Simulation summary

HSE06 hybrid DFT predicts that interstitial O next to interstitial O in alpha-quartz SiO2 [P3221] (charge -1, spin 1/2, about C1 symmetry, nucleus: O with 1 O at 1.31 Å and 1 Si at 1.97 Å, part of the defect, 1.31 Å from the atom with the most spin) has a net p spin on the atom (in its PAW sphere) of 0.365 electrons.
HSE06 hybrid DFT predicts that the B_Si-B_Si associate in β-silicon nitride (charge -1, spin 1/2, about Cs symmetry, nucleus: N with 2 B at 1.71 to 1.73 Å and 1 Si at 1.81 Å, with the most spin) has a net p spin on the atom (in its PAW sphere) of 0.547 electrons.